Simulation summary

* tetragonal Pd4Se(100)/tetragonal copper aluminum disulfide (101): r2SCAN+rVV10 minimum interfacial distance 2.34 angstrom, interface dipole potential -0.47 eV